Simulation summary

According to DFT (r2SCAN), hexagonal Hf4AuZnN2 in P-6m2, hexagonal has a reflectance at a wavelength of 450 nm of 48 %, a reflectance at a wavelength of 550 nm of 50 %, a reflectance at a wavelength of 633 nm of 55 % and a reflectance at a wavelength of 650 nm of 56 %.

At the r²SCAN+rVV10 level, La6P5F in C2/m shows a reflectance at a wavelength of 450 nm of 28 %, a reflectance at a wavelength of 550 nm of 29 %, a reflectance at a wavelength of 633 nm of 28 % and a reflectance at a wavelength of 650 nm of 27 %.